First-principles data

According to PBEsol, Mg₃SSeTe in Imm2 has a formation energy of -1.12 eV per atom.